With r²SCAN+rVV10, we obtain for a single W adatom on the Cu(111) surface whose outermost layer is one-quarter Mg (remark: functionals disagree on its spin; the added element's arrangement is assumed) a distance to the nearest Cu atom (at its lowest site) of 2.50 Å, a height above the clean surface's outermost atom (at its lowest site) of 1.29 Å, a Bader charge (at its lowest site) of -0.34 e and a magnitude of its Hirshfeld spin moment (at its lowest site) of 3.38 μB.